Simulation summary

Calculations on a F_O center in AgVO3·H2O (space group Pnma) (on the 4c site with fractional coordinates (0.45, 0.25, 0.84)) with r2SCAN+rVV10 with HSE06 band edges (remark: further charges may be stable) yield a trap level E_t − E_v (1+/0) of 1.46 eV and a trap depth E_c − E_t (1+/0) of 1.87 eV.

With HSE, we obtain for the K_Sn–In_Sn center in α-SnO a trap level E_t − E_v (0/2-) of 0.14 eV and a trap depth E_c − E_t (0/2-) of 0.48 eV.

With HSE, we obtain for a V_O center in Bi25GaO39 (space group P1) (on the 1a site, fractional coordinates 0.97, 0.59, 0.1) (remark: further charges may be stable) a trap level E_t − E_v (2+/0) of 2.75 eV and a trap depth E_c − E_t (2+/0) of 0.67 eV.

Calculations on As on S's site in ZnGa4As4S (space group R3m) with DD-RSH-CAM yield a trap level E_t − E_v (0/1-) of 0.04 eV and a trap depth E_c − E_t (0/1-) of 1.58 eV.